Simulation summary

Q: What does r²SCAN+rVV10 give for the etch step (*Ge)(*GeH)GeBr2 + Br(g) → (*Ge)GeBr3 + *GeH• (Br• breaking the Ge-Ge chain bond; once the site has reacted with 1 HBr) on Ge(110), with one H on each top Ge atom (1.36 nm² cell) (remark: other bonds change too; without the halogen atom's spin-orbit coupling)?
A: The zero-point vibrational energy correction to the reaction energy, separated reactants to product is -0.01 eV.